First-principles data

amorphous Si₃N₄ film surface with NH₂ and NH site densities of 4.3 and 4.3 nm⁻², respectively, reaction [C2H4S2]H* + MoO2Cl2 → [C2H4S2]MoO2Cl* + HCl at a full inhibitor layer of 1,2-ethanedithiol (bound by ethanedithiol + NH2* → C2H5S2* + NH3; 3.4 per nm²), less one molecule per cell,, surface cell area 1.16 nm², p = 10 Pa by transition-state theory on rev-vdW-DF2//r2SCAN+rVV10 (remark: not checked against measurements; its edge-sharing tetrahedra may be unusually reactive; one patch of a glass that a learned potential made; the reference layer relaxed to a lower form; the slab has a lower form; with estimated vibrations) -> log10 of the site-normalised net rate (s⁻¹) at 250 °C, parallel reactions not considered -2.7, log10 of the site-normalised net rate (s⁻¹) at 400 °C, parallel reactions not considered -2.2, log10 of the site-normalised net rate (s⁻¹) at 550 °C, parallel reactions not considered -1.9
non-crystalline SiO₂ with 4.1 surface OH groups per square nanometer, reaction O-H* + Ru(acac)2(CO)2 → O-Ru(acac)(CO)2* + Hacac (Ru(acac)2(CO)2 = bis(acetylacetonato)dicarbonylruthenium) at a full inhibitor layer of bis(dimethylamino)dimethylsilane (bound by SiMe2(NMe2)2 + H* → SiC4H12N* + C2H7N; 2.1 per nm²), surface cell area 1.45 nm², p = 10 Pa by transition-state theory on optB88-vdW//r2SCAN+rVV10 (remark: not checked against measurements; a structure isn't fully relaxed; from a constrained structure, not a true saddle; one patch of a glass that a learned potential made; the slab has a lower form; the top may be a constrained point on the way into the layer; with estimated vibrations) -> log10 of the site-normalised net rate (s⁻¹) at 150 °C, parallel reactions not considered -20.0, log10 of the site-normalised net rate (s⁻¹) at 250 °C, parallel reactions not considered -16.9, log10 of the site-normalised net rate (s⁻¹) at 350 °C, parallel reactions not considered -14.8
clean Ru(0001), reaction [C5H6O2]H* + Ta(NMe2)5 → [C5H6O2]Ta(NMe2)4* + HNMe2 (Ta(NMe2)5 = pentakis(dimethylamido)tantalum) at a full inhibitor layer of acetylacetone (enol) (bound by Hacac → C5H7O2* + ½ H2; 2.5 per nm²), surface cell area 1.57 nm², p = 10 Pa by transition-state theory on r2SCAN+rVV10 (remark: not checked against measurements; from a constrained structure, not a true saddle; with estimated vibrations) -> log10 of the site-normalised net rate (s⁻¹) at 150 °C, parallel reactions not considered -5.7, log10 of the site-normalised net rate (s⁻¹) at 250 °C, parallel reactions not considered -5.9, log10 of the site-normalised net rate (s⁻¹) at 350 °C, parallel reactions not considered -6.0
clean W(110), reaction Hf(OtBu)4 → C16H35HfO4* + H* (by C-H scission; Hf(OtBu)4 = tetrakis(tert-butoxo)hafnium) at a full inhibitor layer of pyridine (bound by pyridine → C5H4N* + ½ H2; 4.7 per nm²), surface cell area 1.48 nm², p = 10 Pa by transition-state theory on optB88-vdW//r2SCAN+rVV10 (remark: not checked against measurements; assumes that the H is carried off; the inhibitors move aside, over an unknown barrier; with estimated vibrations) -> log10 of the site-normalised net rate (s⁻¹) at 150 °C, parallel reactions not considered -28.7, log10 of the site-normalised net rate (s⁻¹) at 250 °C, parallel reactions not considered -24.7, log10 of the site-normalised net rate (s⁻¹) at 350 °C, parallel reactions not considered -21.9
non-crystalline Al₂O₃ with 7.2 surface OH groups per square nanometer, reaction Mo(MeCp)(CO)2(NO) → Mo(MeCp)(CO)(NO)* + CO (Mo(MeCp)(CO)2(NO) = dicarbonyl(methylcyclopentadienyl)(nitrosyl)molybdenum) at a full inhibitor layer of bis(dimethylamino)dimethylsilane (bound by SiMe2(NMe2)2 + H* → SiC4H12N* + C2H7N; 1.8 per nm²), surface cell area 1.11 nm², p = 10 Pa by transition-state theory on r2SCAN+rVV10 (remark: not checked against measurements; an unconfirmed saddle; one patch of a glass that a learned potential made; the slab has a lower form; with estimated vibrations) -> log10 of the site-normalised net rate (s⁻¹) at 150 °C, parallel reactions not considered -19.6, log10 of the site-normalised net rate (s⁻¹) at 250 °C, parallel reactions not considered -16.3, log10 of the site-normalised net rate (s⁻¹) at 350 °C, parallel reactions not considered -14.1
amorphous HfO2 with 6.7 OH per nm², reaction O-H* + HfCl4 → O-HfCl3* + HCl at a full inhibitor layer of CF3COOH (bound by CF3COOH + OH* → C2O2F3* + H2O; 4.2 per nm²), less one molecule per cell,, 1.19 nm² cell, gas at 10 Pa by transition-state theory on ωB97M-V//r2SCAN+rVV10 (remark: not checked against measurements; from a constrained structure, not a true saddle; one patch of a glass that a learned potential made; the products lie above the transition state; with estimated vibrations) -> log10 of the site-normalised net rate (s⁻¹) at 150 °C, parallel reactions not considered -0.8, log10 of the site-normalised net rate (s⁻¹) at 250 °C, parallel reactions not considered -0.7, log10 of the site-normalised net rate (s⁻¹) at 350 °C, parallel reactions not considered -0.7